Calculated properties

| Crystal | System | Functional | Remark | log10 of the ratio of the uptake rate on W(110) to that on HfO₂ at 150 °C | log10 of the ratio of the uptake rate on W(110) to that on HfO₂ at 250 °C | log10 of the ratio of the uptake rate on W(110) to that on HfO₂ at 350 °C |
|---|---|---|---|---|---|---|
| bare W(110) versus amorphous HfO2 with 6.7 OH per nm² | initial uptake of tetrakis(dimethylamido)hafnium after the inhibitor hexamethyldisilazane (100 Pa; a layer with a one-molecule gap in each cell wherever it stays), precursor at 10 Pa | transition-state theory on r2SCAN+rVV10 (no better than guessing on published processes) | this method missed its lab check on sticking probabilities; first steps on ideal surfaces, not a film's selectivity; one patch of a glass that a learned potential made; this approach missed its lab check on selectivity | 0.0 | 0.0 | -0.1 |